Computed values

ScIrAs (P-62m, No. 189)
functional: r²SCAN
field gradient Vzz (Ir): -6.49 ×10²¹ V/m²
field gradient's asymmetry (Ir): 0.43

RaPbSi2O6 (Cmcm, No. 63), 300 K
functional: r²SCAN
four phonon percent of heat carrying phonons scattering: 18
tunnelling percent of conductivity: 21

Mg4NiIrIn2 (P-6m2, No. 187), 193Ir Mössbauer parameters
functional: r²SCAN
quadrupole splitting (Ir): -0.22 mm/s
field gradient Vzz (Ir): -1.41 ×10²¹ V/m²
field gradient's asymmetry (Ir): 0.00

Sr2GaSbO6 (I4/m, No. 87), gallium-site iron, in the growth limit that most favours this defect
functional: r2SCAN with HSE06 band edges
formation energy with Fermi level in mid gap: 0.04 eV